[BEEF-vdW] AuAgCs2Te2 (No. 187), +1% uniaxial strain along [0001], other dimensions held: lowest optical phonon frequency at Γ (imaginary shown as negative) = 27.19 1/cm
[PBEsol] 6H-SiC (P63mc), +3% biaxial strain in the (11-20) plane, other dimensions held: lowest optical phonon frequency at Γ (imaginary shown as negative) = 136.3 1/cm, ε∞ (isotropic average) = 7.374, directionally averaged long-wavelength refractive index = 2.716; vs expt.: unstrained SiC (6H, P63mc): electronic permittivity = 6.7 (300 K); unstrained SiC (α, 6H, P63mc): refractive index = 2.67